anatase titania, Rh replacing Ti | HSE06 | zero phonon line (hole capture at charge -1) 2.04 eV | relaxation energy (hole capture at charge -1) 0.86 eV | mean phonon energy (hole capture at charge -1) 75 meV | lower bound on the Huang Rhys factor (hole capture at charge -1) 11.5 | classical barrier to nonradiative capture (hole capture at charge -1) 0.40 eV | emission peak if radiative (hole capture at charge -1) 1.17 eV
β-silicon nitride, C-Ge pair (C_Si–Ge_Si), charge 0, atom: N with 1 C at 1.50 Å, 1 Si at 1.76 Å and 1 Ge at 1.84 Å, 1.5 Å from the defect | r²SCAN ΔSCF (remark: such values missed their lab check) | core-level N 1s binding-energy shift (relative to the same site in the perfect crystal) 0.57 eV | core-level N 1s binding-energy shift (relative to the mean over N's sites in the perfect crystal) 0.26 eV | initial-state part of the N 1s shift (relative to the same site in the perfect crystal) 0.89 eV | final-state (screening) part of the N 1s shift (relative to the same site in the perfect crystal) -0.32 eV